Computed values

When vacancy–substitutional complex V_S–Si_Mo in a freestanding 2H-MoS2 sheet is calculated with HSE06 hybrid DFT (remark: not checked against measurements), the formation energy when neutral (from diamond-structure Si, bcc Mo and α-S) is 5.30 eV.
When a 2% biaxially compression-strained free-standing 2H-WS2 monolayer carrying a single Ti adatom is calculated with rev-vdW-DF2 (remark: the same atoms are lower as another defect; not checked against measurements), the neutral formation energy referenced to hcp Ti is 3.22 eV.
When Nb_Se in free-standing monolayer 2H-MoSe2 is calculated with HSE06 hybrid DFT (remark: a lower bound, as the guest's own compounds aren't counted; not checked against measurements), the defect formation energy in the neutral charge state, Mo-rich limit, bulk bcc Nb as the Nb reservoir is 2.75 eV and the defect formation energy in the neutral charge state, Se-rich limit, bulk bcc Nb as the Nb reservoir is 3.91 eV.
When Mn substituting for W next to O substituting for Se in free-standing single-layer 2H-WSe2 is calculated with HSE06 hybrid DFT (remark: a hybrid suits the metal reservoir poorly; not checked against measurements), the formation energy when neutral (from α-Mn, O2 gas, bcc W and solid Se) is 0.42 eV.